Simulation summary

At the LDA level, OsSSb (P2_1/c) (remark: doubtful) shows an electron effective mass m* of 0.80 m_e.

According to GGA-PBE, GeO6SiSn (P2) (remark: doubtful) has a hole eff. mass (directional harmonic avg.) of 2.895 m_e.

According to HSEsol, Cl2CrO2Ti (Pmm2) has a net magnetization of 0.67 μ_B/atom.

At the rVV10 level, GeS7SbY3 (P3m1) (in the GeBi3SbS7 lattice) shows a mean nearest-neighbour distance of 2.718 angstrom and an average Y-site bond length (6 nearest neighbors) of 2.792 angstrom.

According to MACE-MPA-0 (machine-learned potential), AsGa2N (Pmn2_1) has an E_form of -0.19 eV/atom.

According to rev-vdW-DF2, WMoTe4 (P-6m2) (remark: doubtful) has a hole eff. mass (directional harmonic avg.) of 1.286 m_e.

At the PBE+D3(BJ) level, O4SiSn (C2) ((010) biaxial strain, ε = -2.4%) shows a calculated minimum direct band gap of 2.293 eV.

According to PBEsol+SOC, a 2D sheet of Pt3Te2 (-2% in-plane biaxial strain) (remark: doubtful) has an average DOS within approximately ±0.2 eV of the Fermi level of 0.375 states/eV per atom.